First-principles data

We ran r²SCAN+rVV10//rev-vdW-DF2 on atomic Cl adsorbed on the Al-terminated (110) surface of D0₂₃ ZrAl3 (simulation cell of 1.47 nm² in the surface plane) (remark: not checked against measurements) and found that its mean formation energy per adsorbate (0.7 per nm², against Cl2(g)) is -2.87 eV, its mean formation energy per adsorbate (2.7 per nm², against Cl2(g)) is -2.76 eV, its mean formation energy per adsorbate (4.1 per nm², against Cl2(g)) is -2.63 eV, its mean formation energy per adsorbate (5.4 per nm², against Cl2(g)) is -2.57 eV, its mean formation energy per adsorbate (6.8 per nm², against Cl2(g)) is -2.54 eV and its mean formation energy per adsorbate (8.2 per nm², against Cl2(g)) is -2.48 eV.